Simulation summary

Formula & Space group & System & Method & Maximum atomic displacement in the host lattice [Å] \\
\hline
wurtzite zinc(II) selenide & - & Li$_{i}^{×}$, supercell of 36 atoms & PBE & 0.131 \\
tetragonal ordered Cd$_{0.5}$Zn$_{0.5}$S & P-4m2, tetragonal & O$_{i}^{×}$, supercell of 32 atoms & PBEsol & 0.593 \\